First-principles data

r2SCAN+rVV10 predicts that NaCl-type PaAs has a computed Eg of 0.0 eV. AFQMC on cohesion (against r2SCAN) predicts that LiBe4N3 in P3m1 has a ΔE_coh (AFQMC − DFT) of -0.11 eV atom⁻¹. r2SCAN+rVV10 gives ZnBe2S3 in #139 a net magnetic moment μ of 0.0 Bohr magnetons per atom. DFT-r2SCAN predicts that MoCo in Cmme has a volume per atom of 14 Å3/atom.